tetragonal PrSF (001) on top of cubic Si (110), lattice match 2 by r2SCAN+rVV10 → work of separation 1.05 J m⁻², shortest interatomic distance across the interface 2.23 Å, interface dipole potential step ΔV -0.652 eV